Computed values

[MACE-MPA-0 (machine-learned potential)] Ni2Pt2Co2CuMn (P4/mmm): shear modulus (Hill average) = 84.49 GPa, Young's modulus (Hill average) = 219.7 GPa, elastic constant C11 = 261.3 GPa, elastic constant C12 = 158.4 GPa, elastic constant C13 = 145.2 GPa, elastic constant C33 = 232.6 GPa